Task: estimate the TASK result for a regular Si atom (as a self-trapping site) near the interface of HfO2/nitrided SiO2 on Si(001) (1.1 Å inside a-SiO₂, from interface 3, the second interface of SiO₂ with HfO₂, site with 2 N + 2 O neighbours) (remark: one site in one model; shallow levels aren't counted).
Answer: thermodynamically stable charge state across the entire band gap of Si 0.00 e

Q: What does HISS give for an N dangling bond (backed by two Si) with added OH near the interface of nitrided SiO2 on Si(001) (distance from interface 2 into the amorphous SiO₂: 2.0 Å) (remark: one site in one model; shallow levels aren't counted; a lower structure may be missing)?
A: The thermodynamically stable charge state across the entire band gap of Si is 0.00 e.

Task: estimate the DFT-HSE06 result for a Si dangling bond (backed by three Si, a centre of the Pb family) with added F near the interface of Si₂N₂O/Si(001) interface (0.9 Å on the silicon side of interface no. 1) (remark: one site in one model; shallow levels aren't counted; a lower structure may be missing).
Answer: thermodynamically stable charge state across the entire band gap of Si 0.00 e